Computed values

Q: What does MACE-MPA-0 (machine-learned potential) give for Zr₄NbCN₄ (R3m, No. 160) (remark: without LO-TO splitting)?
A: The ω_max(Γ) is 544 cm-1.

Task: estimate the PBEsol result for Ti₃Mo₅ (P4/mmm, No. 123) (remark: without LO-TO splitting).
Answer: ω_max(Γ) 277 cm-1